First-principles data

Task: estimate the PET-MAD-S 1.6+D3(BJ) (machine-learned potential) result for ordered Cs0.5Rb0.5I (P4/mmm).
Answer: elastic stiffness c44 7.09 GPa, νH 0.234, longitudinal sound speed in the polycrystalline material 2.406 km/s, polycrystalline transverse sound velocity 1.418 km/s and elastic Debye temperature θD 132.1 K